compound; space group; system; method; average volume per atom [A^3/atom]
NaBaTiBiO6; F-43m, No. 216; under biaxial strain of +0.5% in the (001) plane; HSE06; 13.2